DFT results

| crystal | symmetry | method | enthalpy of formation [eV atom⁻¹] |
|---|---|---|---|
| HgPaCl4 (mercury protactinium chloride) | Imma, #74 | r2SCAN+rVV10 | -1.75 |
| Li2Ba2UN4 (lithium barium uranium nitride) | C2/m, #12 | DFT (r2SCAN) | -1.03 |